Computed values

Within LC-ωPBE-D3(BJ)/SMD//B3LYP-D4, F⁻ attack on a Ge(OH)F$_{2}$-OGe(OH)$_{3}$ cluster representing GeO$_{2}$ with Ge–O bond rupture in aqueous medium (microsolvated by 3 extra waters, 1 mol/L etchant, associative route) (remark: this method missed its lab check) is found to have an effective activation Gibbs energy at 25 °C (maximum rise above the lowest preceding minimum, reactants included) of 22.8 kJ/mol and a log10 of the per-bond transition state theory rate in s⁻¹ at 25 °C in 1 M etchant of 8.8.
Within LC-ωPBE-D3(BJ)/SMD//B3LYP-D4, aqueous-phase silicon–nitrogen bond hydrolysis assisted by HF in silicon nitride modeled as the SiF$_{3}$-N(SiH$_{3}$)$_{2}$ cluster (microsolvated by 3 extra waters, 1 mol/L etchant, associative route) (remark: this method missed its lab check; a structure keeps a stray imaginary mode; ωB97M-V's Si-N barriers are far below those from measured etch rates) is found to have an effective activation Gibbs energy at 25 °C (maximum rise above the lowest preceding minimum, reactants included) of 71.7 kJ/mol and a log10 of the per-bond transition state theory rate in s⁻¹ at 25 °C in 1 M etchant of 0.2.
Within PBE0-D3(BJ)/SMD//B3LYP-D4, the aqueous cleavage of the Si-O bond of C6H18O3Si3 (SMILES C[Si]1(C)O[Si](C)(C)[O:2][Si:1](C)(C)O1, between its mapped atoms) by acid hydrolysis with H3O⁺ (microsolvated by 3 extra waters, 1 mol/L etchant, associative route) (remark: this method missed its lab check; probably too high, as the hydronium must stay beside the bond) is found to have an effective activation Gibbs energy at 25 °C (maximum rise above the lowest preceding minimum, reactants included) of 93.7 kJ/mol and a log10 of the per-bond transition state theory rate in s⁻¹ at 25 °C in 1 M etchant of -3.6.
Within r²SCAN-D4/SMD//B3LYP-D4, the hydrolysis of the Si–C bond in Si(OH)$_{3}$-CH$_{2}$SiH$_{3}$ (a cluster model of SiC or SiCO) by water in aqueous solution (+4 explicit H2O, pure H2O, associative) (remark: this method missed its lab check) is found to have an effective activation Gibbs energy at 25 °C (maximum rise above the lowest preceding minimum, reactants included) of 163.7 kJ/mol and a log₁₀(k$_{TST}$/s⁻¹) per bond (pure H₂O, 25 °C) of -15.9.
the aqueous-phase hydrolysis of the Ge-O linkage by H$_{3}$O⁺ in the Ge(OH)$_{3}$-OGeH$_{3}$ cluster representing GeO$_{2}$ (microsolvated by 3 extra waters, 1 mol/L etchant, associative route) was studied in r²SCAN-D4/SMD//B3LYP-D4 (remark: this method missed its lab check; probably too high, as the hydronium must stay beside the bond), where its effective activation Gibbs energy at 25 °C (maximum rise above the lowest preceding minimum, reactants included) equals 45.3 kJ/mol and its log10 of the per-bond transition state theory rate in s⁻¹ at 25 °C in 1 M etchant equals 4.9.
Within r²SCAN-D4/SMD//B3LYP-D4, the aqueous cleavage of the Si-Si bond of Si(SiH3)2(OH)-SiH3 (a cluster model of silicon) by water (3 further explicit waters, in pure water, an alternative to the lowest path found, direct path with no adduct) (remark: this method missed its lab check) is found to have an effective activation Gibbs energy at 25 °C (maximum rise above the lowest preceding minimum, reactants included) of 104.6 kJ/mol.
Within ωB97M-V/C-PCM//B3LYP-D4, F⁻ attack on a Si(NH$_{2}$)$_{3}$-NHSi(CH$_{3}$)$_{3}$ cluster representing SiCN with Si–N bond rupture in aqueous medium (microsolvated by 3 extra waters, 1 mol/L etchant, associative route) (remark: this method missed its lab check; ωB97M-V's Si-N barriers are far below those from measured etch rates) is found to have an effective activation Gibbs energy at 25 °C (maximum rise above the lowest preceding minimum, reactants included) of 96.6 kJ/mol and a log10 of the per-bond transition state theory rate in s⁻¹ at 25 °C in 1 M etchant of -4.1.
the aqueous cleavage of the Ge-Ge bond of GeH3-GeH3 (a cluster model of germanium) by HF2⁻ (3 additional explicit water molecules, 1 M etchant, direct pathway without adduct formation) was studied in ωB97M-V/C-PCM//B3LYP-D4 (remark: this method missed its lab check; rough, as its top isn't a saddle; ωB97M-V's barriers for Ge and SiGe are far above those from measured etch rates), where its effective activation Gibbs energy at 25 °C (maximum rise above the lowest preceding minimum, reactants included) equals 146.7 kJ/mol and its log10 of the per-bond transition state theory rate in s⁻¹ at 25 °C in 1 M etchant equals -12.9.